Calculated properties

When a neutral Pd-site vacancy (V_Pd) (site 4 of 5) in AlMg3Pd12 (P4/mmm, No. 123) (supercell size: 32 atoms) is calculated with r²SCAN-L, the mean density of states in a window of roughly ±0.4 eV centred on EF is 0.778 states/eV per atom.
We ran TM on V4W5 (I4/mmm, No. 139) and found that its mean density of states in a window of roughly ±0.4 eV centred on EF is 0.804 states/eV per atom.
When a neutral Se antisite on the Sc site (Se_Sc) (site 2 of 3) in AsSc5Se4 (Immm, No. 71) (supercell size: 30 atoms) is calculated with DFT-LDA, the mean density of states in a window of roughly ±0.4 eV centred on EF is 0.435 states/eV per atom.
When a neutral Ga-site vacancy (V_Ga) (site 1 of 4) in ordered In0.2Ga0.8P0.4Sb0.6 (R3m, No. 160) (supercell size: 30 atoms) is calculated with r2SCAN meta-GGA, the mean density of states in a window of roughly ±0.4 eV centred on EF is 0.248 states/eV per atom.
We ran AM05 on a neutral As-site vacancy (V_As) in As2HfNi2 (P-3m1, No. 164) (supercell size: 30 atoms) and found that its mean density of states in a window of roughly ±0.4 eV centred on EF is 0.648 states/eV per atom.
We ran r²SCAN+D3(BJ) on neutral Ne in an interstitial position (Ne_i) in In3Se8TiZr3 (R-3m, No. 166) (supercell size: 30 atoms) and found that its mean density of states in a window of roughly ±0.4 eV centred on EF is 0.534 states/eV per atom.
We ran rev-vdW-DF2 on rock-salt ZrN (Fm-3m) and found that its mean density of states in a window of roughly ±0.4 eV centred on EF is 0.311 states/eV per atom.
We ran DFT (PBEsol) on Cd substituting for Zn in Cr4ZnC2P (P-6m2) (1 in 4) and found that its mean density of states in a window of roughly ±0.4 eV centred on EF is 0.885 states/eV per atom, its spin polarization near the Fermi level is 0.30 %, its net magnetic moment of the simulation cell (spin only) is 0.155 μB and its largest local magnetic moment (spin contribution) is 0.240 μB.
When Pd substituting for Ru (next to 8 Al, 2 Co, 1 Ni and 3 Ru) in Ru3CoNi2Al6 (Amm2) (1 in 6) is calculated with r2SCAN meta-GGA, the mean density of states in a window of roughly ±0.4 eV centred on EF is 0.346 states/eV per atom.
When Au at the Cu position (Au_Cu) in NiAs-type CuSn (P6_3/mmc, No. 194) (1 in every 16 substituted) is calculated with HSE06 hybrid DFT, the mean density of states in a window of roughly ±0.4 eV centred on EF is 0.251 states/eV per atom.
We ran r²SCAN+rVV10 on a neutral Ni antisite on the Pd site (Ni_Pd) (next to 4 Ni, 4 Pd and 4 Sn) in Ni3Pd3Sn2 (Pmmm, No. 47) (supercell size: 32 atoms) and found that its mean density of states in a window of roughly ±0.4 eV centred on EF is 0.700 states/eV per atom.
We ran DFT (PBEsol) on CdO (Fm-3m) and found that its mean density of states in a window of roughly ±0.4 eV centred on EF is 0.291 states/eV per atom.